Crystal, Space group, Case, Method, Remark, Result, measured
ordered InAs0.5Sb0.5, P-4m2, -, PBE+D3(BJ), -, lowest optical phonon at the zone centre (negative if imaginary) 37.65 cm⁻¹, -
Ga3PAs2, P3m1, "+1.5% biaxial strain in the (0001) plane, other dimensions held", SevenNet-0 (machine-learned potential), -, lowest optical phonon at the zone centre (negative if imaginary) 59.42 cm⁻¹, -
HfO2, P42/nmc, -, LDA, without LO-TO splitting, top optical phonon 686 cm⁻¹, "HfO2 (monoclinic, P21/c): highest zone-centre phonon 774 cm⁻¹ (highest Raman-active mode, Raman spectroscopy)"
LaBiAl2O6, I-42m, -, LAK, -, computed band gap 3.3 eV, -
MoPdGe2, P21, -, GGA-PBEsol, -, mean distance from the Mo site to its 13 nearest neighbours 2.833 Å, -
HgAu2N, P4/mmm, -, LDA, doubtful: it relaxed to a cell whose proportions differ from the given one's by over 8%, volume 21 Å³ per atom, -
LiH, Fm-3m, +1.5% uniaxial strain along [110], GGA-PBE, -, computed band gap 2.9 eV, -
B3V3N8, P-6, -, r²SCAN, doubtful: the gap is so narrow that the bands may be crossed or inverted, computed smallest direct gap 0.636 eV, -
TaWMo2P4, Pmm2, "+1.6% biaxial strain in the (001) plane, other dimensions held", GGA-PBE, -, "density of states within about 0.2 eV of the Fermi level 0.398 states/eV per atom; energy relative to the unstrained cell 12.52 meV/atom; mean in-plane stress, positive in tension 8.265 GPa", -
ordered PbZnS0.5Se1.5, Pm, -, GGA-PBE, -, density 6.595 g/cm³; mean distance to the nearest neighbour 2.617 Å; lattice constant a 7.114 Å; lattice constant b 3.927 Å; lattice constant c 7.889 Å; β of the conventional cell 111.5 °, -
ordered Mg0.5Zn0.5Te, P-4m2, +2% biaxial strain in the (001) plane, GGA-PBEsol, -, lowest optical phonon at the zone centre (negative if imaginary) 56.43 cm⁻¹; mean electronic relative permittivity 7.202; long-wavelength refractive index (mean over directions) 2.684, -
Cu2ScAlO4, P-6m2, +1.5% biaxial strain in the (11-20) plane, rigid-ion Morse (force field), -, volume 12 Å³ per atom, -
MnCoNi6, Pmm2, "+4.5% uniaxial strain along [001], other dimensions held", PET-OMat-S (machine-learned potential), -, "energy relative to the unstrained cell 18.93 meV/atom; uniaxial stress, positive in tension 11.65 GPa", -
CsRbLi4Cl6, C2/m, +0.5% biaxial strain in the (001) plane, GGA-PBE, -, mean electron mass 0.44 electron masses, -
ordered SrZr0.5Ti0.5O3, I4/m, "+1% uniaxial strain along [001], other dimensions held", GGA-PBEsol, -, computed band gap 2.7 eV, -
ordered Cd2Sn0.5Si0.5O4, F-43m, -, SevenNet-l3i5 (machine-learned potential), -, volume 13 Å³ per atom, -